DFT results

HSE06 gives the La–Li complex (La_{Hf}–Liᵢ) in monoclinic hafnium(IV) oxide (P2₁/c) (most stable geometry for each charge state) (remark: the supercell may bias an open shell's anisotropy; not checked against measurements) a Fermi level above E_V at which the stable charge state changes between +1 and 0, for a hydrostatic volume change of -1.5% of 0.618 eV, a Fermi level above E_V at which the stable charge state changes between +1 and 0, for a hydrostatic volume change of +1.5% of 0.670 eV, a Fermi level above E_V at which the stable charge state changes between +1 and 0, with -2% biaxial strain in the (001) plane of 0.702 eV, a Fermi level above E_V at which the stable charge state changes between +1 and 0, with +2% biaxial strain in the (001) plane of 0.582 eV, a (+1/0) charge transition level above the VBM at -1% strain under uniaxial stress along [100] of 0.696 eV and a (+1/0) charge transition level above the VBM at +1% strain under uniaxial stress along [100] of 0.573 eV.
HSE06 gives the Zr–H complex (Zr_{La}–Hᵢ) in hexagonal lanthanum sesquioxide (most stable geometry for each charge state) (remark: not checked against measurements) a Fermi level above E_V at which the stable charge state changes between +2 and 0, for a hydrostatic volume change of -1.5% of 3.354 eV, a Fermi level above E_V at which the stable charge state changes between +2 and 0, for a hydrostatic volume change of +1.5% of 3.358 eV, a Fermi level above E_V at which the stable charge state changes between +2 and 0, with -2% biaxial strain in the (001) plane of 3.298 eV, a Fermi level above E_V at which the stable charge state changes between +2 and 0, with +2% biaxial strain in the (001) plane of 3.293 eV, a thermodynamic transition level (+2/0) relative to the valence band maximum, uniaxial stress along [100] giving -1% strain, energetically preferred orientation of 3.324 eV and a thermodynamic transition level (+2/0) relative to the valence band maximum, uniaxial stress along [100] giving +1% strain, energetically preferred orientation of 3.349 eV.
HSE06 gives antisite C on the Si sublattice next to a vanadium dopant on a Si site in 4H-carborundum (P6₃mc) (most stable geometry for each charge state) (remark: its two charges lie on unlike sites or axes; not checked against measurements) a Fermi level above E_V at which the stable charge state changes between +1 and 0, for a hydrostatic volume change of -1.5% of 0.942 eV, a Fermi level above E_V at which the stable charge state changes between +1 and 0, for a hydrostatic volume change of +1.5% of 0.873 eV, a Fermi level above E_V at which the stable charge state changes between +1 and 0, with -2% biaxial strain in the (001) plane of 1.016 eV, a Fermi level above E_V at which the stable charge state changes between +1 and 0, with +2% biaxial strain in the (001) plane of 0.653 eV, a thermodynamic transition level (+1/0) relative to the valence band maximum, uniaxial stress along [100] giving -1% strain, energetically preferred orientation of 0.857 eV and a thermodynamic transition level (+1/0) relative to the valence band maximum, uniaxial stress along [100] giving +1% strain, energetically preferred orientation of 0.806 eV.
HSE06 predicts that Bi on Si's site next to interstitial N in diamond cubic Si (Fd-3m) (in its lowest form at each charge) has a Fermi level above E_V at which the stable charge state changes between +2 and +1, for a hydrostatic volume change of -1.5% of 0.164 eV, a Fermi level above E_V at which the stable charge state changes between +2 and +1, for a hydrostatic volume change of +1.5% of 0.171 eV, a defect level (+2/+1) above E_v with -2% biaxial strain in the (001) plane, in the energetically preferred orientation of 0.079 eV, a defect level (+2/+1) above E_v with +2% biaxial strain in the (001) plane, in the energetically preferred orientation of 0.033 eV, a thermodynamic transition level (+2/+1) relative to the valence band maximum, uniaxial stress along [110] giving -1% strain, energetically preferred orientation of 0.124 eV and a thermodynamic transition level (+2/+1) relative to the valence band maximum, uniaxial stress along [110] giving +1% strain, energetically preferred orientation of 0.138 eV.